compound; space group; case; theory; remark; result
tetragonal Pb2SrHf2O7; I4/mmm; -; HLE16; -; effective mass of electrons 0.78 m_e
Zn6S2TeSe3; P1; +1.5% uniaxial strain along [001], other dimensions held; DD-RSH-CAM; -; theoretical lowest direct bandgap 2.865 eV
hexagonal TiZr2; P6/mmm; -; SOGGA; -; ΔH_f 0.05 eV/atom
hexagonal ScAl2; P6/mmm; -; AM05; -; "density of electronic states g(E) within roughly 0.2 eV on either side of the Fermi level 0.388 states/eV per atom; avg. Fermi velocity v_F 5.396 10⁵ m/s"
tetragonal Sr4Mn4Sn3Ge; I4mm; -; r²SCAN; "not the ground state; doubtful"; "Hill-averaged shear modulus G_H 28.93 GPa; VRH Young's modulus 70.68 GPa; max. Γ phonon freq. (computed cell) 184.0 cm^-1; ν (Hill average) 0.221; longitudinal sound velocity v_l (polycrystalline) 4.026 km/s; aggregate shear-wave velocity V_S 2.408 km/s"
rhombohedral Na7TaO6; R3; -; LDA; doubtful: it includes the strain energy of another functional's geometry; ΔH_f -2.00 eV/atom
triclinic In3GaS4Te2; P1; -; r²SCAN; -; effective mass of electrons 0.23 m_e
HfSH2; R3m; -; TM; -; theoretical lowest direct bandgap 0.805 eV
tetragonal KMgAs; P4/nmm; -; PBEsol; -; max. Γ phonon freq. (computed cell) 295.6 cm^-1
SnCGeSi5; Pmm2; +4.5% shear strain between [001] and [010]; r²SCAN; -; "mean nearest-neighbour (NN) spacing 2.196 Å; distance from germanium to the closest atom in its first coordination shell 2.181 Å; longest Ge bond length in the first coordination shell 2.401 Å"
tetragonal K3VO4 (tripotassium vanadate); I-42m; -; HSE06; -; theoretical band gap E_g 5.19 eV
hexagonal Fe3Al2Pb; P-6m2; -; r²SCAN+rVV10; -; "density of electronic states g(E) within roughly 0.2 eV on either side of the Fermi level 0.449 states/eV per atom; spin polarization ratio near the Fermi energy -23.85 %; maximum local spin moment 2.266 μB"
orthorhombic Zr2CuP; Amm2; -; PET-OMat-S (machine-learned potential); -; ΔH_f -0.85 eV/atom
IrSnSe4; C2/m; -; rVV10; -; theoretical band gap E_g 0.00 eV
rhombohedral CdHfO3 (cadmium hafnate); R-3; +0.8% (10-10) biaxial strain; PBEsol; -; lowest zone-center optical phonon frequency (negative if imaginary) 100.0 cm^-1
tetragonal Pt4Pd3Si; I4/mmm; -; SevenNet-0 (machine-learned potential); -; "Hill-averaged shear modulus G_H 26.31 GPa; VRH Young's modulus 75.52 GPa; c11 214.7 GPa; c12 201.3 GPa; c13 176.6 GPa; c33 212.3 GPa"